Computed values

r²SCAN+rVV10 predicts that Ba2CaSb2 (I-42d) (no spin) has a density of 4.67 g/cm^3 and an atomization energy per atom of 3.66 eV per atom.

r²SCAN+D4 gives YbB (Cmcm) a density of 8.62 g/cm^3, a formation energy with respect to competing phases of 32 meV atom⁻¹ and a density of states at the Fermi level of 0.85 per eV per atom.

r²SCAN predicts that Cr2O5 (dichromium pentoxide) (C2/c) has a density of 4.58 g/cm^3, a formation energy with respect to competing phases of 176 meV atom⁻¹ and an atomization energy per atom of 4.76 eV per atom.

r²SCAN gives MgCd2ZnSb4 (Pc) a density of 5.96 g/cm^3, a formation energy with respect to competing phases of 30 meV atom⁻¹ and an atomization energy per atom of 2.09 eV per atom.

r²SCAN+rVV10 predicts that Hf3OS5 (P21/m) has a density of 6.31 g/cm^3 and an atomization energy per atom of 6.37 eV per atom.

r²SCAN+rVV10 predicts that YBiZrO5 (R3m) has a density of 7.46 g/cm^3, a formation energy with respect to competing phases of 104 meV atom⁻¹ and an atomization energy per atom of 6.36 eV per atom.

r²SCAN gives Hf4Zr6Co9AuSn2Bi8 (P-4) a density of 10.86 g/cm^3 and an atomization energy per atom of 4.75 eV per atom.

r²SCAN predicts that Ca3Ag4I10 (P-1) has a density of 4.59 g/cm^3 and an atomization energy per atom of 2.89 eV per atom.

r²SCAN+rVV10 predicts that Cs5As6I (P-6m2) has a density of 4.36 g/cm^3, a formation energy with respect to competing phases of 135 meV atom⁻¹ and an atomization energy per atom of 2.63 eV per atom.

r²SCAN gives In2GaAlSiTe4 (P1) a density of 4.98 g/cm^3, a formation energy with respect to competing phases of 40 meV atom⁻¹ and an atomization energy per atom of 3.16 eV per atom.

As measured, CaAl2O4 (P21/c) has a density of 2.98 g/cm³ (printed as relative density). r²SCAN gives CaAl2O4 (calcium monoaluminate) (P21/c) a density of 3.00 g/cm^3, a formation energy with respect to competing phases of 10 meV atom⁻¹ and an atomization energy per atom of 6.26 eV per atom.

r²SCAN+U gives LiFe2Rh2IrO8 (P43212) a density of 7.13 g/cm^3 and a formation energy with respect to competing phases of 70 meV atom⁻¹.